Calculated properties

HSE06 on r2SCAN+rVV10 geometries gives a free-standing (101) film of 4 cation layers cut from anatase (I41/amd) TiO2 (2×1 cell, with 1 × (3 O replaced by 2 N) on each face per 39 Å² cell) (remark: not checked against measurements) a surface energy σ (mean of both faces, relative to the crystal and free NH3 and H2O at 0 K) of 2.54 J/m^2, a reaction energy per 3 O replaced by 2 N in the bare film, consuming NH3 and releasing H2O (negative if favorable) of 4.719 eV, a size of the vacuum-level shift from one face to the other of 0.00 eV and a change in ionization potential relative to the bare film (from the bulk VBM, averaged over both surfaces) of -1.03 eV.